Q: What does DFT-PBEsol give for the (5 5 -1) surface of NiAl in Pm-3m (unreconstructed, vicinal to (110), lowest-energy edge termination in PBEsol at midway chemical potentials, whose least coordinated atom is Al with 7 neighbours, with 0.5 more Al atoms per period than the crystal and its terraces would have) (remark: not checked against measurements)?
A: The specific surface energy (chemical potentials midway between the pure elements' limits) is 1.92 J m-2.

Q: What does DFT-r2SCAN give for the Y vacancy (VY) in C-type yttrium oxide (charge -3, on the Y site with 6 O at 2.28 Å, atom: Y with 6 O at 2.14 to 2.42 Å, 3.5 Å from the defect)?
A: The Y Bader charge q (ground state) is 2.19 e and the shift in the QTAIM atomic charge of Y from its value in the defect-free crystal is -0.01 e.

Task: estimate the DFT-r2SCAN result for an O atom (bonded to 2 In and 1 Ga; 2.74 Å from the defect) at an O vacancy holding one H (charge +1; as H on metal; the missing O was bonded to 1 In and 2 Ga; nearest metals Ga at 2.1 Å, Ga at 2.5 Å, In at 3.1 Å, Ga at 3.2 Å and Ga at 3.6 Å) in a-InGaO (In:Ga = 2:1) (remark: such values missed their lab check; a learned potential made the glass).
Answer: nuclear quadrupole coupling constant C_Q of ¹⁷O 5.73 MHz and η_Q 0.13

Q: What does scalar-relativistic Hartree-Fock give for an isolated pair of neutral Be and C atoms (lowest electronic state found, spin-unrestricted) (remark: unlike r2SCAN's)?
A: The N_α − N_β at R = 1 Å is 2, the N_α − N_β at R = 1.1 Å is 4 and the N_α − N_β at R = 1.2 Å is 4.

Task: estimate the RPBE result for a pseudomorphic Os film on Al(110) (remark: the same calculation in r2SCAN+rVV10 missed its lab check on wetting; the first layer mixes with or tears the substrate; includes a change of the substrate itself).
Answer: layer 1 addition energy per atom, relative to the equilibrium bulk metal (negative: wets) -0.23 eV, first-monolayer wetting energy per unit area relative to the bulk metal (negative = wetting) -0.31 J m-2 and per-atom atomization energy of the first adsorbed monolayer, to free atoms and the bare substrate 7.82 eV

Task: estimate the ωB97M-V without VV10//ωB97X-D3(BJ) result for gaseous CCl2I (name: dichloroiodomethyl radical) (remark: not checked against measurements).
Answer: mean static electronic polarisability 11.3 Å3

Q: What does DFT-r2SCAN give for a Zn atom (bonded to 4 O; 2.56 Å from the defect) at an O vacancy holding one H (charge +1; as H on metal; the missing O was bonded to 2 Ga and 1 Zn; nearest metals Zn at 2.0 Å, Ga at 2.5 Å, Ga at 3.3 Å, In at 3.6 Å and In at 3.7 Å) in low-density a-InGaZnO4 (ρ = 4.75 g/cm³) (remark: not checked against measurements; a learned potential made the glass; includes a lasting rearrangement of the glass; without the cell's charged background, about 0.2 eV higher per unit of positive charge; with the core hole its sign may differ)?
A: The Zn 1s binding energy shift without final-state effects, relative to the Zn average in the defect-free film is 0.17 eV and the initial-state Zn 1s core-level shift (CLS) from the same atom's binding energy in the pristine structure is -0.25 eV.

Q: What does r²SCAN ΔSCF on r²SCAN+rVV10 geometries give for a Si atom (in C3H9Si; bonded to 3 C, and to N of the surface) of the adsorbed product of the step N-H* + SiMe3(NMe2) → N-SiMe3* + HNMe2 on Si(100)-2×1 surface saturated with H–Si–Si–NH2 dimers, all oriented the same way within a row (coverage 0.85 per nm²) (remark: not checked against measurements; the product may have lower forms)?
A: The Si 2p3/2 binding energy shift with respect to Si bound to one N and 3 C in gaseous (dimethylamino)trimethylsilane is -1.06 eV, the initial-state part of the Si 2p3/2 shift (relative to Si bonded to N and 3 C in gaseous SiMe3(NMe2)) is 0.24 eV and the final-state (screening) part of the Si 2p3/2 shift (relative to Si bonded to N and 3 C in gaseous SiMe3(NMe2)) is -1.30 eV.

Q: What does r²SCAN on r²SCAN+rVV10 geometries give for a surface O atom (bonded to 5 Al; 2.2 Å below the adsorbate-free surface's top heavy atom; one of 2 alike) beside reacted AlMe3 (split into CH3Al (on O) and 2 × CH3 (on Al)) on pristine (0001) facet of α-phase Al2O3 (coverage 0.73 per nm²) (remark: other products may be lower)?
A: The ground-state q_Bader(O) is -1.70 e, the final-state Bader charge of O, including the core-hole charge is -0.99 e and the highest minus lowest initial-state O 1s core-level shift (CLS) among like atoms is 0.12 eV.

Task: estimate the transition-state theory with Eckart tunneling on PW6B95-D3(BJ)//ωB97X-D3(BJ) result for the protonolysis reaction WF6(g) + N2H4(g) → W(NH2NH)F5(g) + HF(g) (remark: the same calculation in ωB97M-V missed its lab check on rates).
Answer: log₁₀[k_∞(100 °C)/(cm³ molec⁻¹ s⁻¹)] -24.2, log₁₀[k_∞(200 °C)/(cm³ molec⁻¹ s⁻¹)] -22.0, log₁₀[k_∞(300 °C)/(cm³ molec⁻¹ s⁻¹)] -20.5 and log₁₀[k_∞(400 °C)/(cm³ molec⁻¹ s⁻¹)] -19.5

Task: estimate the B2GP-PLYP-D3(BJ)//ωB97X-D3(BJ) result for the gas-phase dissociation BH(NMe2) → BH + NMe2 (remark: not checked against measurements).
Answer: bond cleavage energy at 0 K 4.75 eV

Q: What does RPBE//r²SCAN+rVV10 give for the reaction aniline → NHPh* + H* (by N-H scission) on clean (111) surface of iridium (1.02 nm² cell) (remark: not checked against measurements)?
A: The ΔE_r for forming the adsorbed products from the non-interacting reactants is 0.33 eV.

Task: estimate the DFT-r2SCAN result for Mg solute at the Σ13 (320)/[001] symmetrical tilt grain boundary of fcc Cu (one solute atom per 0.69 nm²) (remark: only its sign was checked against measurements).
Answer: Δ(2γ_int) per solute atom in the Rice-Wang model, solute in the as-cleaved position (negative = embrittling) -0.18 eV and Δ(2γ_int), solute left at its as-cleaved site -0.04 J m-2

Task: estimate the LAK on r²SCAN geometries result for a Ga atom (bonded to 6 O; 2.56 Å from the defect) at an O vacancy holding two H (charge +2; as one H on metal and a hydroxyl; the missing O was bonded to 3 Ga; nearest metals Ga at 1.8 Å, Ga at 2.4 Å, Ga at 2.8 Å, Ga at 2.9 Å and Ga at 3.1 Å) in amorphous InGaZnO_x (In/Ga/Zn molar ratio 1/4/1) (remark: such values missed their lab check; a learned potential made the glass).
Answer: ⁷¹Ga quadrupolar coupling constant C_Q -11.9 MHz

Task: estimate the DFT (LDA) result for perovskite CdHfO3 (stress-free, space group R3c, pseudocubic axes a ≤ b ≤ c) (remark: not checked against measurements).
Answer: mean angle subtended at a shared anion by adjacent octahedral cations 144.5 ° and greatest deviation of any interaxial angle from 90° 2.4 °

Task: estimate the LC-ωPBE-D3(BJ)/SMD//B3LYP-D4 result for the hydrolysis of the Si–H bond of SiH2F-H in water (3 further explicit waters, in pure water, associative path) (remark: this method missed its lab check; no saddle was found, so a constrained structure stands in for it; in ωB97M-V/SMD it lies below a neighboring minimum, so is no barrier from that side).
Answer: activation free energy from the separated reactants to the first transition state (Si–O bond formation) at 25 °C 18.1 kJ/mol

Q: What does r²SCAN+rVV10 give for the etch step (*Ge)2(*GeH)GeH + H2(g) → (*Ge)(*GeH)GeH2 + *GeH (H2 breaking the Ge-Ge back bond) on Ge(100)-(2×1), with one H on each dimer atom (1.28 nm² cell)?
A: The length of the new Ge-H bond in the product (shorter of two) is 1.53 Å and the length of the new Ge-H bond in the product (longer of two) is 1.53 Å.

Q: What does rev-vdW-DF2//r²SCAN+rVV10 give for the reaction iPrOH → OiPr* + H* (by O-H scission, opening one of the surface's Si-O bonds; iPrOH = isopropanol) on SiOCH, modeled as methylated amorphous SiO2 with 2.8 Si-CH3 and 1.4 OH per nm² (1.45 nm² cell) (remark: r2SCAN+rVV10 missed its lab check on barriers; one patch of a glass that a learned potential made; the slab may have a lower form)?
A: The reaction barrier from the adsorbed state is 1.42 eV and the transition-state level, with the zero of energy at the separated reactants is 0.63 eV.

Q: What does r²SCAN-D4//ωB97X-D3(BJ) give for the product complex of the gas-phase silylation Pt(CH3)3Cp + SiH4 → Pt(SiH3)(CH3)3 + CpH (singlet) (remark: not checked against measurements)?
A: The enthalpy relative to the separated reactants at 298 K is -18.6 kJ/mol.

Q: What does ωB97M-V//ωB97X-D3(BJ) give for the gas-phase DEA reaction RuF2Cl2 + e⁻ → RuF2Cl + Cl⁻ (remark: not checked against measurements; a ground state's spin is unsure)?
A: The thermodynamic energy threshold E_thr at 0 K is -1.52 eV.

Q: What does ωB97M-V/SMD//B3LYP-D4 give for the oxidation of the Ge–Si bond in the SiGe cluster model GeH2(OH)-SiH3 by H2O2 in aqueous solution (3 further explicit waters, etchant at 1 mol/L, multistep oxidation) (remark: this method missed its lab check)?
A: The electronic energy of the pre-reaction complex with respect to the separated reactants is -32.2 kJ/mol, the electronic energy of TS1 (Si–O bond formation and 2 H transfers) relative to the separated reactants is 37.6 kJ/mol, the electronic energy of the intermediate relative to the separated reactants (with the bond whole) is -1.8 kJ/mol, the electronic energy of the second transition state relative to the separated reactants (Ge-O forms, Ge-Si breaks, O-O breaks and 2 H transfers) is 43.8 kJ/mol and the ΔE_elec of the product complex vs. separated reactants is -493.8 kJ/mol.

Q: What does B2GP-PLYP-D3(BJ)//ωB97X-D3(BJ) give for the gas-phase dissociative electron attachment e⁻ + TiCl → Ti + Cl⁻ (remark: not checked against measurements; a ground state's spin is unsure)?
A: The thermodynamic energy threshold E_thr at 0 K is 0.77 eV.

Task: estimate the HSE06 on r²SCAN+rVV10 geometries result for an unsupported 6-cation-layer (011) slab cleaved from ferroelectric o-ZrO2 (Pca21) (polar axis c, with 3 H2O taken up on each face and 1 × (H⁺ taken off on the positive face and H⁺ added on the negative face) per 38 Å² cell) (remark: not checked against measurements; sensitive to the arrangement of H).
Answer: E_vac at the face with positive polarisation charge referenced to E_vac at the face with negative polarisation charge 0.37 eV

Q: What does B2GP-PLYP-D3(BJ)//ωB97X-D3(BJ) give for the gas-phase ion-pair formation e⁻ + SnF2(NH2) → SnF2⁻ + NH2⁺ + e⁻ (remark: not checked against measurements)?
A: The thermodynamic energy threshold E_thr at 0 K is 11.00 eV.